First-principles data

With ωB97M-V//ωB97X-D3(BJ), we obtain for the appearance of Cl⁺ from gaseous RuCl3(OH) under electron impact (co-products: RuCl2(OH) + 2 e⁻) (remark: not checked against measurements; a ground state's spin is unsure) a thermodynamic threshold energy at 0 K of 15.47 eV. Calculations on an O atom (bonded to 1 In and 3 Zn at 1.98 to 2.15 Å) in non-crystalline In-Zn oxide of metal composition In:Zn = 1:2 (undefected host, quenched structure no. 2) with r²SCAN (remark: such values missed their lab check; a learned potential made the glass) yield an electric quadrupole coupling constant C_Q of the O-17 nucleus of 3.10 MHz and an EFG tensor asymmetry of 0.36. Calculations on gaseous [Ge(NH2)2]2 with PBE0-D3(BJ) yield a permanent electric dipole moment of 0.28 D, a HOMO energy, E_HOMO of -5.65 eV, a calculated frontier orbital energy gap of 5.12 eV, an E_ZPVE of 279.2 kJ mol⁻¹, a standard entropy S° at 298 K of 404 J/(mol K) and a harmonic wavenumber of the strongest infrared band of 902 cm^-1. Calculations on O on N's site beside a vacancy of N in free-standing monolayer h-BN with r²SCAN+rVV10 (remark: such values missed their lab check) yield a trap level Et − Ev (+2/+1) of -0.52 eV, a vacuum-referenced (+2/+1) charge transition level of -6.56 eV, a trap level Et − Ev (+1/0) of 0.76 eV, a vacuum-referenced (+1/0) charge transition level of -5.28 eV, a trap level Et − Ev (0/−1) of 3.79 eV and a vacuum-referenced (0/-1) charge transition level of -2.26 eV. Calculations on the gas-phase reaction Hdmap → CH3N(CH3)CH2CHCH2 + H2O (Hdmap: 1-dimethylamino-2-propanol) with transition-state theory on ωB97M(2)//PBE0-D3(BJ) with Lindemann falloff (remark: the same calculation in ωB97M-V missed its lab check on main-group rates) yield a log10 k(T, p) in s⁻¹ for T = 300 °C, p = 100 Pa, bath gas N2 of -12.1. With RPBE, we obtain for 5-atom molybdenum cluster on the (0001) surface of ruthenium (unreacted with the surface) (remark: the same calculation in r2SCAN+rVV10 missed its lab check) an energy of the heaped or upright form less the flat-lying form of 1.22 eV. Calculations on an In atom (bonded to 5 O and 1 H; to 5 O without the defect; 2.00 Å from the defect) at an O vacancy holding one H (charge +1; as H on metal; the missing O was bonded to 4 In; nearest metals In at 2.2 Å, In at 2.3 Å, In at 2.5 Å, In at 2.7 Å and Zn at 2.9 Å) in non-crystalline In-Zn oxide of metal composition In:Zn = 5:1 with LAK on r²SCAN geometries (remark: such values missed their lab check, which had only other elements; a learned potential made the glass) yield a C_Q(¹¹⁵In) of -61 MHz. Calculations on dissociative ionization of gas-phase PHBr by electron impact to give PBr⁺ + H + 2e⁻ with CCSD(T)//ωB97X-D3(BJ) (remark: not checked against measurements) yield a thermodynamic threshold energy at 0 K of 11.99 eV. With optB88-vdW//rev-vdW-DF2, we obtain for Sc(CH3NC(CH3)NCH2)(Me-amd) adsorbed on Sc/Si-terminated ScSi(010) (axes c < a < b) (Me-amd: N,N'-dimethylacetamidinate) (remark: the same calculation in rev-vdW-DF2 missed its lab check) a formation energy referenced to solid Sc and gas-phase CH4, NH3 and H2 of 3.04 eV. Calculations on C54 TiSi2(001) under a thin melt-quenched Si3N4 layer (layer of 49 atoms per nm², mean of 2 samples, 157 Å² surface cell, with a the shortest axis and c the longest) with r²SCAN (remark: not checked against measurements; a learned potential made the layer; the bare face reconstructs in this cell) yield a fraction of reflected electrons with conserved in-plane wavevector of 0.29 and an interband reflection probability of electrons of 0.55. Calculations on the reaction cyclo[CH(Si)CHCHCHCH]* → (Cp)* + Si* on Si-terminated Mo3Si(110) with RPBE//rev-vdW-DF2 (remark: not checked against measurements) yield an energy change of the surface reaction, each species adsorbed on its own of -0.07 eV. With ωB97X-D3(BJ), we obtain for gaseous SbBr (name: antimony monobromide) a zero-point energy of 0.017 eV and a harmonic frequency ωe of 276 cm^-1.